{"compound": "In-Ga-Zn oxide (amorphous, 1:3:2 metal atomic ratio)", "system": "O atom (bonded to 1 In and 2 Ga; 2.84 Å from the defect) at an O vacancy holding one H (charge +1; as H on metal; the missing O was bonded to 2 Ga and 2 Zn; nearest metals Zn at 1.7 Å, Ga at 1.9 Å, Ga at 2.3 Å, Zn at 2.4 Å and Ga at 3.4 Å)", "method": "LAK on r2SCAN geometries", "remark": "such values missed their lab check; a learned potential made the glass", "¹⁷O NMR quadrupolar coupling parameter C_Q [MHz]": 4.68}
{"compound": "In-Ga-Zn oxide (amorphous, 2:3:1 metal atomic ratio)", "system": "O atom (bonded to 1 In and 2 Ga; 3.66 Å from the defect) at interstitial H (charge +1; as a hydroxyl; nearest metals Zn at 2.3 Å, Ga at 2.6 Å, In at 2.6 Å, In at 2.7 Å and Ga at 2.9 Å)", "method": "r²SCAN", "remark": "such values missed their lab check; a learned potential made the glass", "¹⁷O NMR quadrupolar coupling parameter C_Q [MHz]": 4.68, "electric field gradient asymmetry parameter": 0.39}
{"compound": "In-Ga-Zn oxide (amorphous, 10:1:1 metal atomic ratio)", "system": "O atom (bonded to 4 In; 3.02 Å from the defect) at interstitial H (charge -1; as a hydroxyl; nearest metals In at 2.6 Å, In at 2.6 Å, In at 2.7 Å, In at 2.8 Å and In at 3.1 Å)", "method": "HSE06 on r2SCAN geometries", "remark": "such values missed their lab check; a learned potential made the glass; it may ionize in a larger cell; metals trap two of the electrons, and in HSE06 such forms are almost never as stable as charge +1; the sign means little, as η is near 1", "¹⁷O NMR quadrupolar coupling parameter C_Q [MHz]": 1.90}
{"compound": "a-InGaZnO4 (cooling rate 3 K/ps)", "system": "O atom (of a hydroxyl; neighbours Ga at 1.95 Å (which has 4 O), Zn at 2.05 Å (4 O), Zn at 2.11 Å (4 O); H at 1.021 Å; 1.02 Å from the defect) at an O vacancy holding two H (charge +2; as one H on metal and a hydroxyl; the missing O was bonded to 2 In and 2 Zn; nearest metals In at 2.1 Å, In at 2.1 Å, Zn at 2.2 Å, Zn at 2.5 Å and Ga at 3.4 Å)", "method": "LAK on r2SCAN geometries", "remark": "such values missed their lab check; a learned potential made the glass", "¹⁷O NMR quadrupolar coupling parameter C_Q [MHz]": -3.14, "electric field gradient asymmetry parameter": 0.71}
{"compound": "In-Ga-O in the amorphous phase (In:Ga at. ratio 3:1)", "system": "O atom (bonded to 3 In and 1 Ga; 3.95 Å from the defect) at interstitial H (charge +1; as a hydroxyl; nearest metals In at 2.7 Å, In at 2.7 Å, In at 2.8 Å, In at 2.9 Å and In at 3.0 Å)", "method": "LAK on r2SCAN geometries", "remark": "such values missed their lab check; a learned potential made the glass; includes a lasting rearrangement of the glass", "¹⁷O NMR quadrupolar coupling parameter C_Q [MHz]": -0.76}
{"compound": "In-Ga-Zn oxide (amorphous, 2:1:3 metal atomic ratio)", "system": "O atom (bonded to 2 In and 2 Zn; 3.04 Å from the defect) at an O vacancy (charge +2; the missing O was bonded to 1 Ga and 3 Zn; nearest metals Zn at 2.2 Å, Ga at 2.2 Å, Zn at 2.2 Å, Zn at 2.6 Å and Ga at 3.2 Å)", "method": "r²SCAN", "remark": "such values missed their lab check; a learned potential made the glass; includes a lasting rearrangement of the glass", "¹⁷O NMR quadrupolar coupling parameter C_Q [MHz]": 2.81, "electric field gradient asymmetry parameter": 0.48}
{"compound": "In-Zn-O in the amorphous phase (In:Zn at. ratio 5:1)", "system": "O atom (bonded to 2 In and 2 Zn at 1.97 to 2.28 Å), defect-free, melt-quenched sample 4", "method": "r2SCAN with semicore states", "remark": "such values missed their lab check; a learned potential made the glass; the sign means little, as η is near 1", "¹⁷O NMR quadrupolar coupling parameter C_Q [MHz]": -3.08}
{"compound": "amorphous In-Zn oxide (In:Zn = 1:2)", "system": "O atom (bonded to 2 In and 2 Zn; 3.99 Å from the defect) at interstitial H (charge +1; as a hydroxyl; nearest metals Zn at 2.5 Å, Zn at 2.5 Å, Zn at 2.7 Å, Zn at 2.7 Å and In at 2.8 Å)", "method": "HSE06 on r2SCAN geometries", "remark": "such values missed their lab check; a learned potential made the glass", "¹⁷O NMR quadrupolar coupling parameter C_Q [MHz]": 2.62}
{"compound": "In-Zn-O in the amorphous phase (In:Zn at. ratio 1:1)", "system": "O atom (neighbours In at 2.03 Å (which has 5 O), In at 2.07 Å (6 O), In at 2.14 Å (6 O); 3.11 Å from the defect) at an O vacancy with one H 4.2 Å away (charge +1; as H on metal; the missing O was bonded to 3 In and 1 Zn; the metals nearest to the vacant site are In at 2.0 Å, In at 2.3 Å, In at 2.5 Å, Zn at 2.6 Å and Zn at 2.6 Å)", "method": "LAK on r2SCAN geometries", "remark": "such values missed their lab check; a learned potential made the glass", "¹⁷O NMR quadrupolar coupling parameter C_Q [MHz]": 4.88, "electric field gradient asymmetry parameter": 0.59}
{"compound": "In-Zn-O in the amorphous phase (In:Zn at. ratio 2:1)", "system": "O atom (bonded to 2 In and 2 Zn; 2.70 Å from the defect) at an O vacancy holding two H (charge +2; as one H on metal and a hydroxyl; the missing O was bonded to 4 In; nearest metals In at 1.9 Å, In at 2.0 Å, In at 2.4 Å, In at 2.6 Å and In at 3.3 Å)", "method": "r²SCAN", "remark": "such values missed their lab check; a learned potential made the glass; includes a lasting rearrangement of the glass", "¹⁷O NMR quadrupolar coupling parameter C_Q [MHz]": 4.06, "electric field gradient asymmetry parameter": 0.41}
{"compound": "In-Ga-Zn oxide (amorphous, 1:3:6 metal atomic ratio)", "system": "O atom (bonded to 1 Ga and 2 Zn; 2.46 Å from the defect) at interstitial H (charge -1; as H on metal; nearest metals Zn at 1.6 Å, Zn at 1.8 Å, Ga at 2.5 Å, Zn at 3.1 Å and In at 3.2 Å)", "method": "r²SCAN", "remark": "such values missed their lab check; a learned potential made the glass; usually not the lowest form at this charge", "¹⁷O NMR quadrupolar coupling parameter C_Q [MHz]": -3.74, "electric field gradient asymmetry parameter": 0.33}
{"compound": "In-Ga-O in the amorphous phase (In:Ga at. ratio 1:2)", "system": "O atom (bonded to 2 In and 1 Ga; to 3 In and 1 Ga without the defect; 2.61 Å from the defect) at interstitial H (charge +1; as a hydroxyl; nearest metals Ga at 2.4 Å, In at 2.6 Å, In at 2.7 Å, In at 2.9 Å and Ga at 3.1 Å)", "method": "HSE06 on r2SCAN geometries", "remark": "such values missed their lab check; a learned potential made the glass", "¹⁷O NMR quadrupolar coupling parameter C_Q [MHz]": 5.62}
{"compound": "amorphous In-Ga oxide (In:Ga = 1:1)", "system": "O atom (bonded to 1 In and 2 Ga; 3.40 Å from the defect) at interstitial H (charge +1; as a hydroxyl; nearest metals In at 2.5 Å, In at 2.6 Å, In at 2.7 Å, Ga at 2.8 Å and Ga at 2.8 Å)", "method": "r²SCAN", "remark": "such values missed their lab check; a learned potential made the glass; includes a lasting rearrangement of the glass", "¹⁷O NMR quadrupolar coupling parameter C_Q [MHz]": 4.22, "electric field gradient asymmetry parameter": 0.28}
{"compound": "In-Ga-O in the amorphous phase (In:Ga at. ratio 1:5)", "system": "O atom (bonded to 1 In and 2 Ga; 3.81 Å from the defect) at an O vacancy holding one H (charge +1; as H on metal; the missing O was bonded to 3 Ga; nearest metals Ga at 1.8 Å, Ga at 1.9 Å, Ga at 2.2 Å, Ga at 3.6 Å and Ga at 3.8 Å)", "method": "LAK on r2SCAN geometries", "remark": "such values missed their lab check; a learned potential made the glass", "¹⁷O NMR quadrupolar coupling parameter C_Q [MHz]": 4.49}
{"compound": "In-Ga-Zn oxide (amorphous, 2:1:2 metal atomic ratio)", "system": "O atom (bonded to 1 In and 2 Zn; 3.88 Å from the defect) at an O vacancy holding two H (charge 0; as two H on metals; the missing O was bonded to 2 In and 1 Zn; nearest metals Zn at 2.0 Å, In at 2.1 Å, Zn at 2.9 Å, In at 3.1 Å and Zn at 3.4 Å)", "method": "HSE06 on r2SCAN geometries", "remark": "such values missed their lab check; a learned potential made the glass; includes a lasting rearrangement of the glass", "¹⁷O NMR quadrupolar coupling parameter C_Q [MHz]": 4.80}
{"compound": "In-Ga-Zn oxide (amorphous, 1:4:1 metal atomic ratio)", "system": "O atom (bonded to 1 In and 3 Ga; 2.68 Å from the defect) at an O vacancy (charge 0; the missing O was bonded to 2 Ga; nearest metals Ga at 1.7 Å, Ga at 1.7 Å, Zn at 2.7 Å, Ga at 2.9 Å and Zn at 3.1 Å)", "method": "LAK on r2SCAN geometries", "remark": "such values missed their lab check; a learned potential made the glass", "¹⁷O NMR quadrupolar coupling parameter C_Q [MHz]": 3.51}
{"compound": "amorphous In-Zn oxide (In:Zn = 1:5)", "system": "O atom (bonded to 3 Zn; 2.81 Å from the defect) at an O vacancy holding one H (charge +1; as H on metal; the missing O was bonded to 4 Zn; nearest metals Zn at 1.9 Å, Zn at 2.0 Å, Zn at 2.1 Å, Zn at 2.1 Å and Zn at 3.5 Å)", "method": "HSE06 on r2SCAN geometries", "remark": "such values missed their lab check; a learned potential made the glass", "¹⁷O NMR quadrupolar coupling parameter C_Q [MHz]": 4.72}
{"compound": "Ga2O3 in the amorphous state", "system": "O atom (bonded to 3 Ga; 2.50 Å from the defect) at an O vacancy (charge 0; the missing O was bonded to 3 Ga; nearest metals Ga at 1.4 Å, Ga at 1.5 Å, Ga at 2.3 Å, Ga at 3.3 Å and Ga at 3.3 Å)", "method": "r²SCAN", "remark": "such values missed their lab check; a learned potential made the glass", "¹⁷O NMR quadrupolar coupling parameter C_Q [MHz]": -4.56, "electric field gradient asymmetry parameter": 0.86}
{"compound": "Ga-Zn-O in the amorphous phase (Ga:Zn at. ratio 1:5)", "system": "O atom (bonded to 4 Zn; 3.15 Å from the defect) at an O vacancy holding one H (charge -1; as H on metal; the missing O was bonded to 4 Zn; nearest metals Zn at 1.6 Å, Zn at 1.8 Å, Zn at 2.1 Å, Zn at 2.3 Å and Zn at 3.1 Å)", "method": "LAK on r2SCAN geometries", "remark": "such values missed their lab check; a learned potential made the glass; it may ionize in a larger cell; metals trap two of the electrons, and in HSE06 such forms are almost never as stable as charge +1", "¹⁷O NMR quadrupolar coupling parameter C_Q [MHz]": -2.44}
{"compound": "amorphous In-Ga-Zn oxide (In:Ga:Zn = 3:1:1)", "system": "O atom (bonded to 1 In and 2 Ga; to 2 In and 1 Ga without the defect; 3.62 Å from the defect) at an O vacancy with one H 2.2 Å away (charge -1; as H on metal; the missing O was bonded to 2 In and 1 Zn; the metals nearest to the vacant site are In at 1.6 Å, Zn at 1.7 Å, In at 2.4 Å, Ga at 3.3 Å and In at 3.5 Å)", "method": "LAK on r2SCAN geometries", "remark": "such values missed their lab check; a learned potential made the glass; it may ionize in a larger cell; metals trap two of the electrons, and in HSE06 such forms are almost never as stable as charge +1", "¹⁷O NMR quadrupolar coupling parameter C_Q [MHz]": 3.08}
{"compound": "amorphous In-Ga-Zn oxide (In:Ga:Zn = 3:1:2)", "system": "O atom (bonded to 2 In and 2 Zn; 3.26 Å from the defect) at an O vacancy (charge 0; the missing O was bonded to 3 In and 1 Ga; nearest metals In at 1.9 Å, In at 2.1 Å, In at 2.3 Å, Ga at 2.9 Å and Zn at 3.3 Å)", "method": "r²SCAN", "remark": "such values missed their lab check; a learned potential made the glass", "¹⁷O NMR quadrupolar coupling parameter C_Q [MHz]": 1.72, "electric field gradient asymmetry parameter": 0.75}
{"compound": "Ga-Zn-O in the amorphous phase (Ga:Zn at. ratio 2:1)", "system": "O atom (bonded to 2 Ga and 1 Zn; 2.77 Å from the defect) at interstitial H (charge -1; as a hydroxyl; nearest metals Zn at 2.2 Å, Zn at 2.5 Å, Ga at 2.5 Å, Ga at 2.7 Å and Ga at 2.7 Å)", "method": "LAK on r2SCAN geometries", "remark": "such values missed their lab check; a learned potential made the glass; the structure isn't a minimum in HSE06; metals trap two of the electrons; includes a lasting rearrangement of the glass", "¹⁷O NMR quadrupolar coupling parameter C_Q [MHz]": -3.85}
{"compound": "amorphous In-Ga-Zn oxide (In:Ga:Zn = 2:1:1)", "system": "O atom (bonded to 1 Ga and 2 Zn; 3.41 Å from the defect) at interstitial H (charge +1; as a hydroxyl; nearest metals Zn at 2.6 Å, In at 2.7 Å, In at 3.0 Å, In at 3.0 Å and In at 3.0 Å)", "method": "r²SCAN", "remark": "such values missed their lab check; a learned potential made the glass; includes a lasting rearrangement of the glass", "¹⁷O NMR quadrupolar coupling parameter C_Q [MHz]": 5.24, "electric field gradient asymmetry parameter": 0.39}
{"compound": "In-Ga-Zn oxide (amorphous, 4:1:1 metal atomic ratio)", "system": "O atom (bonded to 4 In; 2.95 Å from the defect) at an O vacancy (charge 0; the missing O was bonded to 3 In; nearest metals In at 1.7 Å, In at 2.1 Å, In at 2.5 Å, In at 3.1 Å and In at 3.1 Å)", "method": "LAK on r2SCAN geometries", "remark": "such values missed their lab check; a learned potential made the glass; it may ionize in a larger cell; the sign means little, as η is near 1", "¹⁷O NMR quadrupolar coupling parameter C_Q [MHz]": -1.95}